Formula & Space group & System & Method & Result \\
\hline
zinc-blende ZnS & F$\bar{4}$3m & - & the study of doping limits (r2SCAN+rVV10, against HSE06's band edges) & E$_{CBM}$ − E$_{pin}$ for n-type doping 0.19 eV; p-type doping limit above the VBM -0.41 eV; lesser of the p-type doping limit above E$_{V}$ and the n-type doping limit below E$_{C}$ -0.41 eV \\
Zn$_{2}$Sn$_{2}$SbAs$_{3}$ & C2 & - & r2SCAN+rVV10 & atomic volume 26.4 Å³/atom \\
Ba$_{3}$OTe$_{2}$ & Pnma & start: r²SCAN & GW (G0W0 from r2SCAN) & calculated band gap E$_{g}$ 3.25 eV \\
(0 0 1)-oriented Sr$_{7}$Pd$_{4}$ surface & C2/m & - & RPBE & E$_{ads}$(O) from RPBE -1.68 eV; E$_{ads}$(C) from RPBE 3.24 eV; difference in energy of adsorption (C minus O) at the GGA-RPBE level 4.916 eV \\